Calculated properties

Hf3Si3N8 (space group Imm2) by PBEsol (remark: doubtful: it includes the strain energy of another functional's geometry) => ΔH_f -1.23 eV/atom
LiPSe2 (space group Cc) by r²SCAN => ΔH_f -0.60 eV/atom
D03 Fe3Si, (1 1 0) surface, 5.9-Å-thick slab by PET-OMat-S (machine-learned potential) => surface energy σ 2.17 J/m²
TaVH (space group Fdd2), (010) surface, 4.5 Å film by PBE => surface energy σ 1.77 J/m²
Hg3Zn3S5Se (space group P3m1), In substituting for Zn (site 3 of 3), 1 in 9 by PBE => computed energy of the lowest unoccupied state relative to the highest occupied state 0.000 eV
4H-SnS2 (space group No. 186), 2D form, 1L by PBE+D3 => CBM depth below vacuum 5.38 eV [measured: SnS2 (P-3m1): electron affinity = 4.16 eV (single crystal, 300 K, slight surface contamination, possible band bending, XPS and IPES)]
Al2O3 (space group No. 148), (11-20) surface, 7.2-Å-thick slab by MACE-MPA-0 (machine-learned potential) => surface energy σ 1.59 J/m² [measured: Al2O3 (phase not stated): mean surface energy = 0.905 J/m² (polycrystal)]
spinel MnRh2O4, neutral Rh-site vacancy, 28-atom supercell by PBE (remark: doubtful) => total magnetization of the cell 0.015 μB, maximum atom-resolved spin moment 4.425 μB
FeNiS4 (space group No. 10) by LDA (remark: without LO-TO splitting) => highest phonon wavenumber at q = 0 (without LO–TO splitting) 433 cm-1
Ga4Se3S (space group No. 156) by PBE+D3(BJ) => unit-cell parameter a 3.728 Å, c 15.79 Å
TlPbPS4 (space group No. 62), As substituting for P, 1-in-4 replacement by PBEsol => unit-cell parameter a 12.50 Å, cell length b 6.531 Å, c 8.471 Å, average bond length at the dopant site (4 nearest neighbors) 2.178 Å, relative variation of the volume per atom 0.744 %
CuCrSe2 (space group R3m), neutral Se vacancy (6-fold site), 28-atom cell by LDA => mean outward relaxation of the nearest neighbours around the defect -0.303 Å, displacement d_max of the most displaced host atom 0.696 Å